Computed values

* Mn3NiRh12 [P4/mmm]: DFT (r2SCAN) energy of formation -0.15 eV/atom
* Sc3MoMn8 [P1]: DFT (r2SCAN) energy of formation -0.05 eV/atom
* HfRhCuZn [I-4m2]: DFT (r2SCAN) energy of formation -0.46 eV/atom
* Cs8SI3Cl3 [R-3m]: r2SCAN+rVV10 energy of formation -1.84 eV/atom
* SiC2N6H12F6 [C2/m]: r2SCAN+rVV10 energy of formation -1.20 eV/atom
* CaCu4Ag8 [I4/mmm]: DFT (r2SCAN) energy of formation -0.04 eV/atom
* ZrTiC [Pmmn]: DFT (r2SCAN) energy of formation -0.69 eV/atom
* Sc2RhSn6 [Cmmm]: DFT (r2SCAN) energy of formation -0.43 eV/atom
* La8CuMn7O24 [Pm-3m]: r2SCAN+U energy of formation -2.90 eV/atom
* Cs2NaBrF6 [I4/mmm]: DFT (r2SCAN) energy of formation -2.18 eV/atom
* Mn4Pd5In [Pmmm]: DFT (r2SCAN) energy of formation -0.54 eV/atom
* Ac2N2Te [C2/c]: DFT (r2SCAN) energy of formation -1.44 eV/atom
* RbLaCu2P2 [P-3m1]: DFT (r2SCAN) energy of formation -0.82 eV/atom
* C6H16N2O10Te2V2 [P-1]: r2SCAN+rVV10 energy of formation -0.84 eV/atom
* Rb3HgNp2O9 [P-3m1]: DFT (r2SCAN) energy of formation -2.31 eV/atom
* K2ZrNb6Cl18 [R-3]: DFT (r2SCAN) energy of formation -1.71 eV/atom
* CrPd6Sb [P4/mmm]: DFT (r2SCAN) energy of formation -0.27 eV/atom
* ZnB4O7 [Cmcm]: DFT (r2SCAN) energy of formation -2.42 eV/atom
* NbMoTe4 [Pm]: r2SCAN+rVV10 energy of formation -0.42 eV/atom
* Ba2Rh4SnSb3 [P-4m2]: DFT (r2SCAN) energy of formation -0.75 eV/atom
* FeNi2Pt [P4/mmm]: DFT (r2SCAN) energy of formation -0.24 eV/atom
* Ag5TeSe6 [C2/m]: DFT (r2SCAN) energy of formation -0.08 eV/atom
* V5W2Mo4 [C2/m]: DFT (r2SCAN) energy of formation -0.09 eV/atom
* KTl [P6_3/mmc]: DFT (r2SCAN) energy of formation -0.15 eV/atom; vs lab value: KTl (Cmce): formation enthalpy -13.5 kcal/mol, or -0.293 eV/atom (298 K)